First-principles data

transition-state theory on rev-vdW-DF2//r2SCAN+rVV10 gives the reaction O-SiHMe(OEt)* + H2O → O-SiHMe(OH)* + EtOH (co-reactant's ligand exchange; following O-H* + SiHMe(OEt)2 → O-SiHMe(OEt)* + EtOH; the grafted Si is bonded to one O of the surface) on α-cristobalite SiO2(101) with 4.9 single silanols per nm² (1.63 nm² cell) (remark: r2SCAN+rVV10 missed its lab check on barriers; a higher saddle may lie on the way) a lg(k/s⁻¹) for passage over the barrier from the adsorbed state at 300 °C of 2.2 and a lg(k/s⁻¹) for passage over the barrier from the adsorbed state at 400 °C of 3.5.